Simulation summary

Q: What does r2SCAN meta-GGA give for Sc6PdSn2 in P-62m, no. 189?
A: The formation energy is -0.64 eV per atom.

Task: estimate the r²SCAN+U result for TlFe(PO4)2 in C2/m.
Answer: sizes of spin moments (with spin-orbit coupling, Fe) 4.00 μB

Q: What does HSE06 hybrid DFT give for Ba5As2PO in Cmc2_1, no. 36?
A: The calculated least direct gap is 0.85 eV.

Task: estimate the r2SCAN meta-GGA result for Sr3Zn2 in Immm, no. 71.
Answer: mean Bader charge (Sr) 1.12 e and mean Bader charge (Zn) -1.68 e